ZnPdZr₂, slab model of the (110) surface, about 10 Å thick, with Pt for the outermost Pd
functional: GGA-PBEsol
⟨d_NN⟩: 2.789 Å
separation of the outermost nuclei along the surface normal: 7.624 Å
minimum distance d_min from a substitution site to any atom in the rest of the slab: 2.708 Å

ordered ZrSi₀.₅Ge₀.₅(010) slab (P2₁/m), 7.7 Å film
functional: r²SCAN
remark: doubtful: it includes the strain energy of another functional's geometry
γ_surf: 1.71 J/m^2

zinc-blende ZnO(110) slab, 6.5 Å film
functional: PBE+D3(BJ)+U
remark: doubtful: it includes the strain energy of another functional's geometry
γ_surf: 1.18 J/m^2

SnTlCsF₆ (P3m1), neutral native fluorine interstitial (Fᵢ), 27-atom cell
functional: GGA-PBE
maximum atomic displacement in the host lattice: 0.968 Å

δ′-Ti₂N (I4₁/amd), hydrogen atom occupying a nitrogen lattice site (H_N), 1 in 10
functional: LDA
average DOS within approximately ±0.4 eV of the Fermi level: 0.604 states/eV per atom

WNbSe₄ (Pmma), antimony atom occupying a selenium lattice site (Sb_Se) (next to 1 Nb and 2 W), 1 in 16
functional: PBE+D3(BJ)
ΔE_sub: 1.78 eV

LaSi₂TaO₈(100) slab (I-4m2), 10.3 Å film
functional: GGA-PBEsol
ionization potential: 6.99 eV

Ti₂ZrHfSi₄ (P-1)
functional: r²SCAN
average DOS within approximately ±0.4 eV of the Fermi level: 0.335 states/eV per atom

HfGeTe4 (Cmc21), (110) surface, 7.7 Å film
functional: GGA-PBE
ionization potential: 4.77 eV

rutile VO2 (P42/mnm), neutral V vacancy, 24-atom cell
functional: LDA
remark: doubtful
average DOS within approximately ±0.4 eV of the Fermi level: 0.408 states/eV per atom

Hg₅CdSeS₅ (Pm)
functional: SevenNet-0+D3(BJ) (machine-learned potential)
average volume per atom: 26.5 Å3/atom

Al₂GaTi₃(001) slab (P2/m), 13.9 Å film
functional: GGA-PBE
WF: 4.37 eV

BiCuOTe(100) slab (P4/nmm), 8.1 Å film
functional: PET-OMAD-S (machine-learned potential)
γ_surf: 0.40 J/m^2

ordered Hf₀.₇₅Ti₀.₂₅N (Pmmm), niobium atom occupying a hafnium lattice site (Nb_Hf) (site 1 of 2), 1 in 12
functional: r²SCAN
a-axis length: 3.154 Å
cell parameter along the b axis: 4.449 Å
unit-cell parameter c: 6.296 Å
mean dopant–neighbour distance over the 6 closest atoms: 2.265 Å
volume change per atom: -0.377 %

KF (Fm-3m), (001) surface, 13.5 Å film
functional: PBE+D3
ionization potential: 5.89 eV
measured: KF (Fm-3m): ionisation energy = 10.44 eV (photoelectric threshold)

Co₂TaTiSi₂ (Pmn2₁)
functional: GGA-PBEsol
average volume per atom: 12.8 Å3/atom

ordered W₀.₅Mo₀.₅S₂ (P-6m2)
functional: PBE+D3(BJ)
a-axis length: 3.151 Å
unit-cell parameter c: 12.10 Å

Sn₃Ge₄Si₅ (P3m1)
functional: PBE0
calculated energy gap between occupied and unoccupied states: 0.095 eV

zinc-blende InP (F-43m)
functional: r²SCAN
longitudinal wave velocity of the polycrystalline aggregate: 4.937 km s⁻¹
S-wave velocity of the polycrystalline material: 2.716 km s⁻¹
Debye temperature from elastic wave velocities: 305.3 K
measured: longitudinal speed of sound = 5.16 km/s, transverse speed of sound = 3.08 km/s, Debye temperature = 420 K (zincblende, 273 K, calorimetric)

ordered CdS₀.₂Se₀.₈(100) slab (Imm2), 8.7 Å film
functional: r²SCAN
CBM depth below vacuum: 4.20 eV

PtTiSe₃Te, phosphorus atom occupying a tellurium lattice site (P_Te) in a sheet, 1 in 6
functional: GGA-PBE
remark: doubtful
WF: 4.59 eV

PtS2 (P-3m1), sheet, 1 layer
functional: LDA
cleaving energy: 0.33 J/m^2

AlIn₂SbAs₂(11-20) slab (P3m1), 8.7 Å film
functional: PBE+D3(BJ)
remark: doubtful: it includes the strain energy of another functional's geometry
γ_surf: 0.56 J/m^2

ordered PtS₀.₄Se₁.₆ (P-3m1)
functional: vdW-DF-cx
average DOS within approximately ±0.4 eV of the Fermi level: 0.240 states/eV per atom